Mo2O4Sr [P2_1/m]; r2SCAN meta-GGA; theoretical band gap: 0.00 eV
NO3ThV [C2/m]; HSE06 hybrid DFT; formation energy: -2.77 eV per atom
AsFLi2 [Cmcm], no spin; r2SCAN+rVV10; density: 2.45 g/cm³; cohesive energy: 3.34 eV/atom
rhombohedral CuFeO2; r2SCAN+U; formation energy: -1.26 eV per atom [observed: formation enthalpy -127.3 kcal/mol (single crystal, 298 K)]
LiFeSeS [Pna21]; r2SCAN+rVV10; density: 3.41 g/cm³; energy above competing phases: 3 meV/atom; cohesive energy: 3.93 eV/atom
TiCu3P2 [R-3m]; r2SCAN+rVV10; formation energy: -0.41 eV per atom
FeN6P3 [P4_32_12]; r2SCAN+rVV10; volume: 11.9 Å³ per atom
CoNi9Th2 [Immm]; r2SCAN meta-GGA; density: 10.57 g/cm³; energy above competing phases: 7 meV/atom; cohesive energy: 5.20 eV/atom; states at Fermi level: 0.74 per eV per atom
CaMgBe4P4 [P-3m1]; r2SCAN meta-GGA; shear modulus: 64 GPa; Young's modulus: 156 GPa
rock-salt TiC [Fm-3m], (100) surface; r2SCAN meta-GGA; work function: 4.61 eV [observed: work function 3.8 eV ((100) face)]
Si2Y5 [Pnma]; r2SCAN meta-GGA (remark: the magnetic order is undecided); largest atomic moment: 0.21 μB; magnetisation: 0.10 T; size of the spin polarisation at Fermi level: 9 %
Mn5Si3-type Cr5Si3, (10-10) surface plane; r2SCAN meta-GGA; work function: 4.94 eV
AlCu2GeMn4 [I4mm]; r2SCAN meta-GGA; net magnetic moment: 0.00 μB per atom
AsCdNa [P-62m]; r2SCAN meta-GGA; theoretical band gap: 0.00 eV
GaSnV2 [Fm-3m]; r2SCAN meta-GGA; volume: 16.7 Å³ per atom
Ni2O4Pt [Pbam]; r2SCAN+U (remark: not an altermagnet); spin polarisation of a current along its best direction: 0.00 %; largest altermagnetic splitting: 0.00 eV; mean altermagnetic splitting: 0.000 eV
CeCoInCl6 [Pnn2]; r2SCAN+U; net magnetic moment: 0.00 μB per atom
AgCrZr2 [P4/nmm]; r2SCAN meta-GGA; volume: 19.2 Å³ per atom
AuCl6Cs2Fe [I4/mmm]; r2SCAN+U+rVV10; shear modulus: 11 GPa; Young's modulus: 30 GPa
scheelite-type O4ScV [I4_1/a], wavelength: 589; HSE06 with independent particles, at long wavelengths; long-wave refractive index by independent particles on HSE06's bands: 2.25; long-wave birefringence by independent particles on HSE06's bands: 0.166
Br2MoO [P4_2/mcm]; r2SCAN+U+rVV10; shear modulus: 26 GPa; Young's modulus: 63 GPa
FeGa2Sn [P4/nmm]; r2SCAN meta-GGA (remark: the magnetic order is undecided); largest atomic moment: 2.70 μB; magnetisation: 0.39 T; size of the spin polarisation at Fermi level: 0.00 %; lead of parallel spins over the best other order: 1 meV per magnetic atom
CoMnSe3 [Pmn2_1]; r2SCAN+rVV10; net magnetic moment: 0.45 μB per atom
Fe2NiSe3 [P-1]; PBEsol+DMFT at 600 K with a fixed double counting; magnetic ions' share of the states at the poorer edge of the gap by DMFT, taken as 0 if there is no gap or a wide band sets it: 0.00 %
CoMnN2Sr [Cc]; r2SCAN meta-GGA; formation energy: -0.56 eV per atom
YAuF6 [Pna21]; r2SCAN meta-GGA; net magnetic moment: 0.00 μB per atom
Ag4RuO5 [C2/c]; r2SCAN meta-GGA; largest atomic moment: 1.28 μB; magnetisation: 0.00 T; size of the spin polarisation at Fermi level: 0.00 %; lead of parallel spins over the best other order: -36 meV per magnetic atom
Ti3W [P21/m]; PBEsol+DMFT at 600 K with a fixed double counting; magnetic ions' share of the states at the poorer edge of the gap by DMFT, taken as 0 if there is no gap or a wide band sets it: 0.00 %
Pt3Sc2Si2 [Pbam]; revTPSS; net magnetic moment: 0.00 μB per atom
NiPd3Si4 [P21/m]; r2SCAN meta-GGA; volume: 14.1 Å³ per atom
B6H24LaSc [R32]; r2SCANh; energy to give off H2: 0.19 eV per molecule; mass that the first step gives off as H2: 2.49 %
BaFe2O4 [Cmc2_1]; HSE06 hybrid DFT; theoretical band gap: 4.68 eV